formula; space group; method; remark; bulk modulus K [GPa]
Sc2AlHg; Fm-3m; HSE; -; 83
monoclinic Na2YInO4; P2/m; SevenNet-l3i5 (machine-learned potential); -; 84
monoclinic Zr4Sc2C3; C2/m; GGA-PBEsol; -; 113
rhombohedral Pb2LaTaO6; R-3; GGA-PBEsol; -; 104
RbNaTe; P4/nmm; GGA-PBEsol; -; 17
monoclinic HfW4S10; C2/m; rVV10; -; 49
monoclinic Nb2Co3Pd; C2; GGA-PBEsol; -; 213
tetragonal CaAuAgGe2; I-4m2; GGA-PBEsol; -; 82
triclinic ordered Pt5Si0.5Ge0.5; P-1; PET-OMAD-S (machine-learned potential); doubtful: it relaxed to a cell whose proportions differ from the given one's by over 8%; 238
tetragonal RhNi2Zn3; P4/mmm; GGA-PBEsol; -; 181
cubic LiLuPdSn; F-43m; MACE-MPA-0 (machine-learned potential); -; 95
rhombohedral GaAl4Sb2As3; R3m; PET-OMat-S (machine-learned potential); -; 55